DFT-HSE06 predicts that monoclinic Cs3RhF6 (space group C2/m) has a calculated smallest direct gap of 4.694 eV. DFT-r2SCAN gives orthorhombic Zr2NbMn2 (space group Immm) a volume of 17.2 Å³ per atom.